First-principles data

Compound, Space group, Case, Functional, Result
monoclinic Sn3Zr2Se10, C2/m, -, r2SCAN+rVV10+SOC, calculated VBM–CBM gap 0.8 eV
tetragonal germanium disulphide, P4_2/nmc, "point defect Si(Ge), 1 in 8", MACE-MPA-0+D3(BJ) (machine-learned potential), substitution energy E_sub -1.0 eV
tetragonal ordered AuIn0.5Al1.5, P-4m2, "point defect Au(i)^×, 24-atom cell", HSE, DOS within ~0.4 eV of E_F 0.218 states/eV per atom
ZnIn2S2Se2, P1, "Ni substituting for Zn, 1 in 5", r²SCAN, substitution energy E_sub 1.4 eV
Se2S, P21, "As substituting for Se (site 2 of 2), 1 in 24", DFT-LDA, calculated max. energy gap near E_F 0.752 eV; calculated occupied-unoccupied gap 0.195 eV
trigonal Ru3HfSc2, P-3m1, "point defect V(Ru)^× (next to 4 Hf and 4 Sc), 36-atom cell", r²SCAN, DOS within ~0.4 eV of E_F 0.593 states/eV per atom
triclinic Al2In5P7, P1, "point defect Zn(In) (site 2 of 5), 1 in 10", r2SCAN+D3(BJ)-ATM, substitution energy E_sub 0.9 eV
tetragonal Mo3Ta5, P4/mmm, "point defect V(Ta)^× (site 3 of 3), 32-atom cell", r²SCAN, maximum host-atom displacement 0.048 Å